Computed values

[DFT-r2SCAN] Ta4Pd3Pt (No. 42): density = 15.89 g/cm³, mean distance to the nearest neighbour = 2.793 Å, lattice constant a = 5.586 Å, lattice constant b = 9.259 Å, lattice constant c = 10.01 Å, mean distance from the Ta site to its 12 nearest neighbours = 2.844 Å
[r²SCAN+rVV10] C20H8I2Mn2O8S2 (No. 2): density = 2.353 g/cm³, mean distance to the nearest neighbour = 1.250 Å, lattice constant a = 8.261 Å, lattice constant b = 8.844 Å, lattice constant c = 9.409 Å, mean distance from the I site to its first shell of neighbours = 2.099 Å
[DFT-PBEsol] Rb2CdPb (No. 63): density = 4.921 g/cm³, mean distance to the nearest neighbour = 3.356 Å, lattice constant a = 11.39 Å, lattice constant b = 8.712 Å, lattice constant c = 6.673 Å, mean distance from the Rb site to its 15 nearest neighbours = 4.155 Å
[DFT-HSE06] rock salt burnt lime (No. 225), uniaxially strained by -2.4% along [110]: density = 3.419 g/cm³, mean distance to the nearest neighbour = 2.377 Å, shortest distance from Ca to its first shell of neighbours = 2.377 Å, longest distance from Ca to its first shell of neighbours = 2.411 Å, mean transverse strain = 0.526 %; vs experiment: unstrained CaO (Fm-3m): density 3.32 g/cm³ (293 K, approximate)
[DFT-PBEsol] RbIn2GaI4 (P2/m): density = 4.605 g/cm³, mean distance to the nearest neighbour = 3.382 Å, lattice constant a = 8.374 Å, lattice constant b = 4.830 Å, lattice constant c = 8.428 Å, β of the conventional cell = 109.3 °
[DFT-r2SCAN] Nb2CoTa5 (No. 44): density = 14.02 g/cm³, mean distance to the nearest neighbour = 2.726 Å, lattice constant a = 3.266 Å, lattice constant b = 4.632 Å, lattice constant c = 18.00 Å, mean distance from the Co site to its 8 nearest neighbours = 2.745 Å
[DFT-PBEsol] TiFe3Ga2 (No. 123): density = 8.129 g/cm³, mean distance to the nearest neighbour = 2.491 Å, lattice constant a = 2.917 Å, lattice constant c = 8.517 Å, mean distance from the Ga site to its 8 nearest neighbours = 2.499 Å
[DFT-r2SCAN] Ti8NiCd3 (No. 123): density = 6.227 g/cm³, mean distance to the nearest neighbour = 2.772 Å, lattice constant a = 2.872 Å, lattice constant c = 25.19 Å, mean distance from the Cd site to its 12 nearest neighbours = 3.035 Å
[DFT-r2SCAN] ZrNb4Co (P4/mmm): density = 8.307 g/cm³, mean distance to the nearest neighbour = 2.791 Å, lattice constant a = 3.265 Å, lattice constant c = 9.781 Å, mean distance from the Nb site to its 13 nearest neighbours = 2.972 Å
[DFT-r2SCAN] Zr8NiPtGa2 (P422): density = 7.810 g/cm³, mean distance to the nearest neighbour = 2.758 Å, lattice constant a = 6.674 Å, lattice constant c = 5.360 Å, mean distance from the Pt site to its 10 nearest neighbours = 2.801 Å
[DFT-HSE06] davemaoite (monocalcium silicate) (No. 221), uniaxially strained by -4.5% along [001]: density = 4.309 g/cm³, mean distance to the nearest neighbour = 1.904 Å, shortest distance from Si to its first shell of neighbours = 1.705 Å, longest distance from Si to its first shell of neighbours = 1.812 Å, mean transverse strain = 1.499 %; vs experiment: CaSiO3 (cubic perovskite, Pm-3m): density 4.258 g/cm³ (298 K, zero-pressure value from equation-of-state fit, DAC X-ray diffraction)
[DFT-r2SCAN] TiFeCo4 (No. 216) (remark: doubtful): density = 7.848 g/cm³, mean distance to the nearest neighbour = 2.464 Å, lattice constant a = 6.598 Å, mean distance from the Fe site to its 16 nearest neighbours = 2.766 Å
[DFT-r2SCAN] InGa2BN4 (No. 160): density = 6.046 g/cm³, mean distance to the nearest neighbour = 1.820 Å, lattice constant a = 3.136 Å, lattice constant c = 31.06 Å, mean distance from the N site to its first shell of neighbours = 1.932 Å
[DFT-r2SCAN] PbSn2HgTe4 (No. 74), Imma ordered phase, 62% dissimilar pairs: density = 7.504 g/cm³, mean distance to the nearest neighbour = 3.158 Å, lattice constant a = 8.987 Å, lattice constant b = 12.78 Å, lattice constant c = 8.905 Å
[r²SCAN+rVV10] GeSc2Te4 (No. 119): density = 5.537 g/cm³, mean distance to the nearest neighbour = 2.904 Å, lattice constant a = 5.886 Å, lattice constant c = 11.65 Å, shortest distance from Sc to another atom = 2.878 Å
[r²SCAN+rVV10] In2Pb3S3Te3 (No. 160): density = 6.933 g/cm³, mean distance to the nearest neighbour = 2.832 Å, lattice constant a = 4.170 Å, lattice constant c = 63.47 Å, mean distance from the Pb site to its 3 nearest neighbours = 2.823 Å
[DFT-PBEsol] PtAg6 (No. 139): density = 12.23 g/cm³, mean distance to the nearest neighbour = 2.827 Å, lattice constant a = 2.839 Å, lattice constant c = 28.37 Å, mean distance from the Pt site to its 12 nearest neighbours = 2.821 Å
[DFT-r2SCAN] Rb2NbBr2I4 (No. 139): density = 4.344 g/cm³, mean distance to the nearest neighbour = 2.972 Å, lattice constant a = 8.258 Å, lattice constant c = 10.44 Å, mean distance from the Rb site to its 12 nearest neighbours = 3.988 Å
[r²SCAN+rVV10] carbon bisulfide (No. 136): density = 1.596 g/cm³, mean distance to the nearest neighbour = 1.552 Å, lattice constant a = 5.242 Å, lattice constant c = 5.764 Å, mean distance from the S site to its first shell of neighbours = 1.552 Å; vs experiment: CS2 (Cmce): density 1.554 g/cm³
[r²SCAN+D3(BJ)] SnPtS2Te2 (No. 10): density = 6.811 g/cm³, mean distance to the nearest neighbour = 2.532 Å, lattice constant a = 6.145 Å, lattice constant b = 3.853 Å, lattice constant c = 6.572 Å, β of the conventional cell = 97.20 °
[DFT-r2SCAN] NaTiHfTe4 (No. 8): density = 5.786 g/cm³, mean distance to the nearest neighbour = 2.882 Å, lattice constant a = 16.07 Å, lattice constant b = 3.987 Å, lattice constant c = 6.857 Å, β of the conventional cell = 96.99 °
[DFT-r2SCAN] In2Ag2Sn3 (I4/mmm): density = 8.033 g/cm³, mean distance to the nearest neighbour = 3.104 Å, lattice constant a = 3.264 Å, lattice constant c = 31.10 Å, mean distance from the Ag site to its 12 nearest neighbours = 3.129 Å
[DFT-r2SCAN] Ga4Al3Sb2As5 (Imm2): density = 4.731 g/cm³, mean distance to the nearest neighbour = 2.497 Å, lattice constant a = 4.114 Å, lattice constant b = 4.115 Å, lattice constant c = 40.56 Å, mean distance from the Sb site to its 4 nearest neighbours = 2.609 Å
[DFT-r2SCAN] La6Sn3Se2 (No. 139): density = 5.574 g/cm³, mean distance to the nearest neighbour = 2.962 Å, lattice constant a = 5.453 Å, lattice constant c = 27.00 Å, mean distance from the Se site to its 5 nearest neighbours = 2.844 Å
[DFT-HSE06] CaPbTe2 (No. 123): density = 6.193 g/cm³, mean distance to the nearest neighbour = 3.224 Å, lattice constant a = 4.560 Å, lattice constant c = 6.480 Å, mean distance from the Pb site to its 6 nearest neighbours = 3.229 Å
[DFT-r2SCAN] Zr2IrAu (Pmc21): density = 12.21 g/cm³, mean distance to the nearest neighbour = 2.739 Å, lattice constant a = 4.403 Å, lattice constant b = 5.570 Å, lattice constant c = 6.339 Å, mean distance from the Ir site to its 11 nearest neighbours = 2.937 Å
[DFT-r2SCAN] cubic trivanadium silicide, uniaxially strained by +0.5% along [110]: density = 5.848 g/cm³, mean distance to the nearest neighbour = 2.400 Å, shortest distance from Si to its first shell of neighbours = 2.614 Å, longest distance from Si to its first shell of neighbours = 2.622 Å, mean transverse strain = -0.207 %; vs experiment: unstrained V3Si (A15, Pm-3n): density 5.67 g/cm³ (fast-neutron irradiated, hydrostatic weighing)
[DFT-r2SCAN] AuBiF6 (No. 225): density = 5.317 g/cm³, lattice constant a = 8.660 Å
[DFT-r2SCAN] MgZrCd (No. 129): density = 5.820 g/cm³, mean distance to the nearest neighbour = 3.038 Å, lattice constant a = 3.204 Å, lattice constant c = 12.67 Å, mean distance from the Cd site to its 12 nearest neighbours = 3.112 Å
[DFT-r2SCAN] Ru5Au (No. 123): density = 13.68 g/cm³, mean distance to the nearest neighbour = 2.636 Å, lattice constant a = 2.705 Å, lattice constant c = 11.65 Å, mean distance from the Ru site to its 12 nearest neighbours = 2.700 Å
[DFT-r2SCAN] Sr2HfPbSe6 (P4mm): density = 5.572 g/cm³, mean distance to the nearest neighbour = 2.768 Å, lattice constant a = 5.299 Å, lattice constant c = 10.98 Å, mean distance from the Pb site to its 6 nearest neighbours = 2.774 Å
[DFT-PBEsol] ScCuGe (No. 194): density = 6.249 g/cm³, mean distance to the nearest neighbour = 2.545 Å, lattice constant a = 4.111 Å, lattice constant c = 6.576 Å, mean distance from the Sc site to its 14 nearest neighbours = 2.945 Å